{"compound": "cuprite dicopper oxide", "system": "H_i–Zn_Cu complex, ground-state structure at each charge state q", "method": "HSE", "remark": "the supercell may bias an open shell's anisotropy; not checked against measurements", "minimum principal component of the elastic dipole tensor, charge state -1, Fermi level at the valence band maximum (positive for expansion) [eV]": -3.8, "intermediate principal value of the elastic dipole tensor (positive = expansive) for charge state -1, Fermi level at the VBM [eV]": -2.0, "highest principal component of the elastic dipole tensor, P_max (charge state -1, Fermi level at the valence band maximum, positive for expansion of the host) [eV]": 1.5}
{"compound": "wurtzite beryllia", "system": "H_i–v_O complex, charge +1, C3v symmetry, local vibrational mode: the 2nd highest of 2", "method": "PBEsol at r2SCAN's lattice", "remark": "the H fills the vacancy; may lie within the host's longitudinal optical band", "wave number within the harmonic approximation [1/cm]": 1083}
{"compound": "otherwise H-terminated Ge(110)", "system": "reaction SiCl3* + H* → SiCl2* + HCl(g) (elimination from an adsorbed fragment; the group's Cl leaves with the other site's H) at two bonded surface atoms (Ge-SiCl3 and Ge-H), slab model with a 1.36 nm² lateral cell", "method": "rev-vdW-DF2//r2SCAN+rVV10", "remark": "not checked against measurements; a state with two lone dangling bonds may have a lower, spin-polarized form", "activation energy [eV]": 2.06, "effective energy barrier including the desorption step (largest climb from any state to any later state) [eV]": 2.14}
{"compound": "argutite (germanium oxide)", "system": "Tc_Ge defect, charge -1, spin 1, about D2h symmetry, nucleus: Ge with 6 O at 1.85 to 1.93 Å, 3.42 Å from the atom with the most spin, mean of 4 alike", "method": "HSE", "CQ(⁷³Ge) [MHz]": 11.1, "EFG asymmetry (Vxx − Vyy)/Vzz": 0.64, "integrated spin magnetization in the atom's Voronoi volume [electrons]": -0.001, "s contribution to the site's PAW-sphere spin magnetisation [electrons]": -0.001}
{"compound": "β-silicon nitride", "system": "v_N–C_Si complex, 3-fold Si-coordinated N site, mean distance 1.73 Å, total magnetic moment 0 μB for q = +1 and 1 μB for q = 0", "method": "DD-r2SCAN", "generalized coordinate change ΔQ, charge states +1/0 [amu^½ Å]": 1.11, "largest shift in atomic position between the relaxed +1 and 0 charge states [Å]": 0.22}
{"compound": "hydroxylated m-ZrO2(001) surface at a bridging OH coverage of 7.5 nm⁻²", "system": "band of the antisymmetric C-H stretch of CH3 bonded to Si (6 modes per cell) at the reacting site after the step O-H* + SiMe3(NMe2) → O-SiMe3* + HNMe2, computational cell 1.1 nm² in area", "method": "rev-vdW-DF2", "remark": "not checked against measurements; the product may have lower forms", "infrared intensity per cell for polarization perpendicular to the surface [km/mol]": 21}
{"compound": "alpha-quartz silicon dioxide", "space_group": "P3221", "system": "Cu_i–C_O complex, spin-1/2 center with charge +2 and roughly C1 symmetry", "method": "PBEsol on HSE06 geometries", "remark": "may be spin-contaminated", "total spin population on the C atoms [electrons]": 0.86, "total spin population on the Cu atoms [electrons]": -0.01, "total spin population on the O atoms [electrons]": 0.12, "total spin population on the Si atoms [electrons]": 0.04}
{"compound": "(111) SrF2 surface", "system": "reaction Sr(dmae)2* → Sr vacancy + Sr(dmae)2(g) (dmae = 2-dimethylaminoethoxide) at a top Sr atom (originally bonded to 7 F), periodic surface cell, 1.29 nm² in area", "method": "ωB97M-V//r2SCAN+rVV10", "remark": "not checked against measurements; crowded by its periodic images", "etch product desorption energy [eV]": 6.87}